First-principles data

- Tl$_{3}$Cr$_{2}$SbSe$_{6}$ (C2/m): r²SCAN+rVV10 magnetic moment 0.5 μ_B/atom
- Ca(O$_{2}$)Cl$_{2}$ (C2/m): r²SCAN+rVV10 magnetic moment 0.0 μ_B/atom
- V$_{5}$FeIr$_{4}$ (P4/mmm): DFT-r2SCAN magnetic moment 0.0 μ_B/atom
- Mg$_{4}$TiIn$_{5}$ (P4/mmm): DFT-r2SCAN magnetic moment 0.0 μ_B/atom
- Co$_{2}$Te$_{3}$O$_{7}$(SeO$_{3}$) (Pnma): r²SCAN+U magnetic moment 0.0 μ_B/atom
- Li$_{4}$NiNbO$_{6}$ (C2): r²SCAN+U magnetic moment 0.0 μ_B/atom
- Ca$_{3}$PuBr$_{8}$ (R$\bar{3}$m): r²SCAN+rVV10 magnetic moment 0.5 μ_B/atom
- MnNiZn (Imm2): DFT-r2SCAN magnetic moment 1.4 μ_B/atom